Simulation summary

| formula | space group | case | functional | work function [eV] |
|---|---|---|---|---|
| orthorhombic LaTa2N4(130) surface | Cmcm, #63 | - | DFT (r2SCAN) | 2.11 |
| tetragonal Ta3B2(100) surface | P4/mbm, #127 | - | DFT-PBEsol | 4.23 |
| Fe3Ge | Pm-3m | (111) surface | DFT (r2SCAN) | 4.65 |
| Pd4Au | I4/m | (231) surface | DFT (r2SCAN) | 5.11 |
| tetragonal DyNb2Ga4(112) surface | I4/mmm, #139 | - | DFT (r2SCAN) | 3.96 |
| monoclinic TiNb2Te6(20-1) surface | C2/m, #12 | - | r²SCAN+rVV10 | 4.94 |
| tetragonal Li2Ag6Al(001) surface | P4_2/mnm, #136 | - | DFT (r2SCAN) | 3.90 |
| Sc2SbTe | P63/mmc | (10-10) surface | DFT (r2SCAN) | 3.89 |
| YTe3 | Cmcm | (010) surface | r²SCAN+rVV10 | 4.98 |
| tetragonal Pr2HgSi2(201) surface | P4/mbm, #127 | - | DFT (r2SCAN) | 3.54 |
| TbFeSi2 | P21/m | (100) surface, another cut | DFT (r2SCAN) | 3.05 |
| orthorhombic Ti2MoGe6(001) surface | C222, #21 | - | DFT (r2SCAN) | 4.00 |
| Ni2B | I4/mcm | (101) surface, no spin | RPBE | 4.69 |
| CeCo3Cu2 | P6/mmm | (11-20) surface | RPBE | 3.79 |
| cubic Ta2CrRe(111) surface | Fm-3m, #225 | - | DFT (r2SCAN) | 3.81 |
| trigonal PdAuIn2(10-10) surface | P-3m1, #164 | - | RPBE | 3.75 |
| tetragonal Hf3Zr2Si4(110) surface | P4_12_12, #92 | - | DFT (r2SCAN) | 4.34 |
| orthorhombic Sc3Se2S(103) surface | Immm, #71 | - | DFT (r2SCAN) | 2.95 |
| CsCl-type YRh(111) surface | - | - | DFT (r2SCAN) | 3.29 |
| SrPt2As2 | P21/c | (21-2) surface | DFT (r2SCAN) | 3.97 |
| SrCd2 | P6/mmm | (10-12) surface | r²SCAN+rVV10 | 3.02 |
| NiIrO4 | P2/c | (010) surface | DFT (r2SCAN) | 5.94 |
| monoclinic Ni3Pd4(31-1) surface | C2/m, #12 | - | DFT (r2SCAN) | 4.77 |
| Co6Al19 | C2/m | (11-1) surface, no spin | DFT (r2SCAN) | 4.22 |